[PBEsol on r2SCAN geometries] RhSi [Pnma], Ni on Si's site, rich limits set by the pure elements or spontaneous vacancies, ignoring other compounds (remark: not checked against measurements): dissolution energy of Ni from bulk Ni (Rh-rich) = 1.13 eV, dissolution energy of Ni from bulk Ni (Si-rich) = 2.90 eV
[optB86b-vdW on r2SCAN geometries] Ti2AlN [#194], Cr substituting for Ti (remark: not checked against measurements): defect formation energy of dissolved Cr, chemical potentials fixed by bulk Cr and bulk Ti = 1.84 eV
[RPBE on r2SCAN geometries] Ta2N [P-31m], Bi on N's site, the lowest of the inequivalent sites, rich limits set by the pure elements or spontaneous vacancies, ignoring other compounds (remark: not checked against measurements): dissolution energy of Bi from bulk Bi (Ta-rich) = 8.96 eV, dissolution energy of Bi from bulk Bi (N-rich) = 11.31 eV
[r2SCAN meta-GGA] Pd2Si (palladium silicide) [#189], Ni substituting for Si, the lowest of the inequivalent sites (remark: not checked against measurements): defect formation energy of dissolved Ni, chemical potentials fixed by bulk Ni and bulk Si = 2.01 eV
[optB86b-vdW on r2SCAN geometries] Ti2AlC [P63/mmc], Ni on C's site (remark: not checked against measurements): heat of solution of nickel (references: bulk Ni, diamond-phase carbon) = 3.13 eV
[r2SCAN meta-GGA] Ta (tantalum) [#136], substitutional Mn, the lowest of the inequivalent sites (remark: not checked against measurements): dissolution energy of Mn, referenced to bulk Mn = -0.03 eV
[r2SCAN meta-GGA] Ni2Al3 [#164], I bound to the Al vacancy, the lowest of the inequivalent Al sites, I next to 5 Ni and 6 Al, including the vacancy's formation, I taken from I2 gas, removed Al referred to the pure element (remark: not checked against measurements): dissolution energy neglecting zero-point vibrations = 3.44 eV, dissolution energy including zero-point vibrational energy = 3.46 eV
[HSE06 on r2SCAN geometries] interstitial Cs in amorphous La2O3, charge +1, Fermi level at mid-gap, mean over cells' lowest sites (remark: not checked against measurements; a learned potential made the glass; the glass settled further in some cells; this method may prefer other sites): solution energy with a gas-phase Cs atom as reference = -1.13 eV
[RPBE on rescaled r2SCAN geometries] NiAl (nickel monoaluminide) [#221], He bound to the Al vacancy, He next to 7 Al and 7 Ni, one Ni atom moved from its own site to a site of Al, including the vacancy's formation, He taken from He gas, removed Al referred to the pure element (remark: not checked against measurements): dissolution energy neglecting zero-point vibrations = 3.99 eV, E_sol incl. r2SCAN ZPE = 4.08 eV
[RPBE on rescaled r2SCAN geometries] Ta2AlC [P63/mmc], B trapped at a vacancy of Ta, B next to 2 Al and 4 Ta, one Al atom moved from its own site to a site of Ta, including the vacancy's formation, B taken from α-rhombohedral B, removed Ta referred to the pure element (remark: not checked against measurements; a site further from the vacancy may bind it more): dissolution energy neglecting zero-point vibrations = 4.12 eV
[HSE06 on r2SCAN geometries] interstitial Co in a-SiOₓ with stoichiometry parameter x = 1.5, charge +1, Fermi level at mid-gap, mean over cells' lowest sites (remark: not checked against measurements; the glass is a bond-switching model; this method may prefer other sites): solution energy with a gas-phase Co atom as reference = -0.81 eV
[r2SCAN meta-GGA] IrSi (iridium monosilicide) [#62], In substituting for Si, rich limits set by the pure elements or spontaneous vacancies, ignoring other compounds (remark: not checked against measurements): dissolution energy of In from bulk In (Ir-rich) = 0.43 eV, dissolution energy of In from bulk In (Si-rich) = 1.89 eV